crystal, space group, theory, result
Ba2PtAu, "Amm2, No. 38", r²SCAN, interband contribution to ε_2 at 3 eV 10; interband contribution to ε_2 at 5 eV 5.2
SrPtCuAs2, P4/nmm, r²SCAN, interband contribution to ε_2 at 0.5 eV 48; interband contribution to ε_2 at 0.75 eV 33; interband contribution to ε_2 at 1 eV 28; interband contribution to ε_2 at 1.25 eV 21; interband contribution to ε_2 at 1.5 eV 18; interband contribution to ε_2 at 2 eV 6.8
MgAu3Zn2, Cmmm, r²SCAN, interband contribution to ε_2 at 0.5 eV 100; interband contribution to ε_2 at 0.75 eV 35; interband contribution to ε_2 at 1 eV 23; interband contribution to ε_2 at 1.25 eV 23; interband contribution to ε_2 at 1.5 eV 18; interband contribution to ε_2 at 2 eV 21
MnCoB2, "Pmc2_1, No. 26", r²SCAN, interband contribution to ε_2 at 3 eV 12; interband contribution to ε_2 at 5 eV 11
Sr4PdAg3, Pmm2, r²SCAN, interband contribution to ε_2 at 3 eV 4.7; interband contribution to ε_2 at 5 eV 2.6
Zr2Ni2Si, C2/c, r²SCAN, interband contribution to ε_2 at 0.5 eV 91; interband contribution to ε_2 at 0.75 eV 55; interband contribution to ε_2 at 1 eV 40; interband contribution to ε_2 at 1.25 eV 31; interband contribution to ε_2 at 1.5 eV 27; interband contribution to ε_2 at 2 eV 16
Ti8Rh3Pd, "P4/mmm, No. 123", r²SCAN, interband contribution to ε_2 at 0.5 eV 67; interband contribution to ε_2 at 0.75 eV 58; interband contribution to ε_2 at 1 eV 38; interband contribution to ε_2 at 1.25 eV 35; interband contribution to ε_2 at 1.5 eV 30; interband contribution to ε_2 at 2 eV 35
RhPtGa4, "P4/mmm, No. 123", r²SCAN, interband contribution to ε_2 at 0.5 eV 41; interband contribution to ε_2 at 0.75 eV 31; interband contribution to ε_2 at 1 eV 24; interband contribution to ε_2 at 1.25 eV 17; interband contribution to ε_2 at 1.5 eV 10; interband contribution to ε_2 at 2 eV 4.6